Calculated properties

We ran a mean-field microkinetic model on optB88-vdW//rev-vdW-DF2 (worse than guessing on published processes) on thermal atomic layer deposition of Co on Co(0001) using cyclopentadienylcobalt dicarbonyl followed by CH$_3$CH$_2$OH (doses: 10 Pa for 2 s then 100 Pa for 10 s, with 5 s purges) (remark: this model missed its lab check; the model has no sink for the precursor's carbon, so any that stays limits growth; saturation is unsure, as dense layers rebuild the surface; no growth of Co, with solid C favoured; that may be false, as this functional puts deposition too far uphill) and found that its net growth per cycle (GPC) of Co at 100 °C is 0.00 atoms/nm², its net growth per cycle (GPC) of Co at 200 °C is 0.00 atoms/nm², its net growth per cycle (GPC) of Co at 300 °C is 0.00 atoms/nm² and its net growth per cycle (GPC) of Co at 400 °C is 0.00 atoms/nm². We ran a mean-field microkinetic model on RPBE//rev-vdW-DF2 (worse than guessing on published processes) on thermal ALD of CoSi2 on Co/Si-terminated CoSi2(110) from Co(EtCp)2, then SiCl4, then H2 (doses: 10 Pa for 2 s then 100 Pa for 10 s then 100 Pa for 10 s, with 5 s purges) (remark: this model missed its lab check; growth from the precursor alone may be false; the model has no sink for the precursor's carbon, so any that stays limits growth; some by-products' volatility is assumed; no growth of CoSi2; that may be false, as this functional puts deposition too far uphill) and found that its net growth per cycle (GPC) of Co at 400 °C is 0.00 atoms/nm² and its net growth per cycle (GPC) of Si at 400 °C is 0.00 atoms/nm².